Calculated properties

PbZrCO (space group P3m1) | DFT (LDA) | calculated direct gap E_g,dir: 0.387 eV
orthorhombic Ge3Si3N8 (space group Imm2, orthorhombic), +2.25% biaxial strain in (100), no Poisson relaxation | DFT-r2SCAN | ⟨d_NN⟩: 1.882 Å | min. Si–1NN distance: 1.805 Å | maximum first-shell bond length around silicon: 1.954 Å
trigonal SbAlPAs (space group P3m1, trigonal) | DFT-PBE | minimum optical phonon frequency ω_min at the Γ point (imaginary modes negative): 40.85 1/cm
orthorhombic ZrNi2Cu5Al5 (space group Imm2, orthorhombic) | DFT-PBE | a: 4.885 Å | unit-cell parameter b: 8.440 Å | unit-cell parameter c: 8.640 Å